At the PET-OMat-S (machine-learned potential) level, Pt3Ni4 (R3m) shows an elastic modulus C44 of 66.49 GPa, a ν (Hill average) of 0.328, a polycrystalline longitudinal elastic wave velocity vl of 4.705 km s⁻¹, an aggregate shear-wave velocity VS of 2.382 km s⁻¹ and a Debye temperature ΘD from the average sound velocity of 336.6 K.
According to DFT-PBEsol, a (110)-oriented surface of SnGe2 (Imma) (H-terminated 6.0 Å slab) has a surface formation energy with respect to the bulk and H2 molecules of 0.383 J/m2.
At the DFT (LDA) level, a (100)-oriented surface of CeAgAs2 (P4/nmm) (d_slab = 4.0 Å) shows a N(E) within ~0.2 eV of EF of 2.200 states/eV per atom, a spin polarization ratio near the Fermi energy of 85.98 % and a highest spin magnetic moment among all atomic sites of 0.593 μ_B.
According to DFT-HSE06, Mg4Ag5Bi (P4/mmm) (remark: doubtful: it includes the strain energy of another functional's geometry) has a ΔHf of -0.16 eV atom⁻¹.
According to r²SCAN+rVV10, TaMo2MnRu2 (I4/mmm) has a N(E) within ~0.4 eV of EF of 0.929 states/eV per atom.
According to PET-OMat-S+D3(BJ) (machine-learned potential), BaCuBiTe3 (P2_1/m) has a volume of 32.5 Å^3/atom.
At the SevenNet-l3i5 (machine-learned potential) level, the (001) surface of Ca3Y (P4/nmm) (21.5 Å film) shows a γ_surf of 0.30 J/m2.
According to DFT-PBEsol, a (110)-oriented surface of MnCoPtGa (F-43m) (d_slab = 4.2 Å) has a γ_surf of 1.89 J/m2.
According to DFT-HSE06, neutral Se_Te (site 1 of 2) in Cd6SSe3Te2 (Pm) (relative to the pure elements, supercell of 24 atoms) (remark: doubtful: it includes the strain energy of another functional's geometry) has an E_form of -0.43 eV.
At the vdW-DF-C09 level, Pd_Cu in Cu2Al3 (P-3m1) (1 out of 12) shows a N(E) within ~0.4 eV of EF of 0.263 states/eV per atom.
At the AM05 level, a (001)-oriented surface of indium diiodide (Pnna) (d_slab = 16.6 Å) shows an electron affinity (EA) of 3.98 eV.
According to r²SCAN+D3(BJ), ZrWMo2S8 (P-6m2) (remark: doubtful: the cell's symmetry or starting geometry may have kept it from a lower structure) has a N(E) within ~0.4 eV of EF of 0.138 states/eV per atom.